VPt3Se6Te2 [P3m1, No. 156] (+2% [11-20] uniaxial strain, lateral dimensions fixed) was studied in SCAN+rVV10, where its magnetization M equals 0.14 μ_B/atom.